First-principles data

crystal, space group, case, functional, remark, result
trigonal GaAlN2, No. 156, "neutral Ga-on-Al antisite (site 2 of 3), supercell size: 48 atoms, reference: pure elements", DFT (LDA), doubtful: it includes the strain energy of another functional's geometry, formation energy 1.81 eV
trigonal Mo2S2SeTe, No. 156, "neutral Se vacancy, cell size N_atoms = 24", PBE+D3(BJ), doubtful, total spin moment per cell 0.123 μB; maximum spin magnetic moment on a single atom 0.038 μB
trigonal BaSrPt2As2, No. 164, "neutral Ba-on-Sr antisite, supercell size: 24 atoms, reference: pure elements", DFT (LDA), doubtful: it includes the strain energy of another functional's geometry, formation energy 0.08 eV
TiSnSe4, C2/m, "sheet, 1 layer", rev-vdW-DF2, -, formation energy from the elements -0.58 eV per atom
Hf2ZrS2Se4, -, "Sc incorporated on the Hf sublattice (next to 1 S and 5 Se) in a sheet, substitution level 1/6", DFT-PBE, -, lattice parameter a 3.708 angstrom; b-axis length 19.45 angstrom; thickness between the outermost atoms 3.243 angstrom; average distance from the dopant site to its 6 nearest neighbors 2.688 angstrom; relative change in area per atom -0.742 %
PbAl2S4, Cccm, -, HSE06@PBE, -, calculated largest eigenvalue gap in the neighborhood of the Fermi level 3.426 eV; calculated E_gap (HOMO-LUMO) 3.426 eV
Zr2InC MAX phase(10-10) surface, No. 194, film thickness 11.5 Å, DFT-r2SCAN, -, density of states within about 0.2 eV of the Fermi energy 0.530 states/eV per atom
W2Se3S, -, "As substituting for S in a sheet, 25% As", HSEsol, doubtful, electron affinity 5.09 eV
orthorhombic MgGeN2(0 1 0) surface, No. 33, film thickness 13.3 Å, PET-OMat-S (machine-learned potential), -, surface energy 1.65 J m-2
Zn3Si2GeCl18, -, free-standing 2D crystal, HSE06@PBE, -, ionization potential 8.63 eV
monoclinic Hf4ZrSe10, No. 12, "free-standing 2D crystal, N = 2 layers", DFT (LDA), doubtful, me* 0.33 mₑ
B2 PdAl(1 1 0) surface, No. 221, film thickness 6.5 Å, DFT-PBEsol, doubtful: it includes the strain energy of another functional's geometry, surface energy 1.55 J m-2
SnGe2Si9, Cm, -, PET-OMAD-S (machine-learned potential), -, Debye temperature derived from elastic moduli 428.6 K
trigonal WMoN2(11-20) surface, No. 156, film thickness 5.8 Å, PET-OMAD-S (machine-learned potential), -, surface energy 1.60 J m-2
GeP, C2/m, "Al substituting for Ge (site 3 of 3), 1 in 18", PBE+D3(BJ), -, lattice parameter a 14.45 angstrom; b-axis length 3.669 angstrom; c 9.045 angstrom; average distance from the dopant site to its 4 nearest neighbors 2.400 angstrom; ΔV/V (per-atom volumes) 0.141 %
rhombohedral GeSb2Te4, No. 160, -, rev-vdW-DF2, -, volume per atom 31.2 Å^3/atom